First-principles data

* OH/H-terminated Ge(100)-(2×1) (one of each per dimer, all OH on the same side of the dimer row), surface O atom (bonded to Ge, and to Mo of the adsorbate; level with the adsorbate-free surface's top heavy atom) beside the adsorbed product of the step O-H* + MoO2Cl2 → O-MoO2Cl* + HCl, adsorbed at a surface density of 0.78 × 10¹⁴ per cm²: r2SCAN+rVV10 (remark: the product may have lower forms) bond length O-Ge 1.83 Å, bond length O-Mo (to the adsorbate) 1.85 Å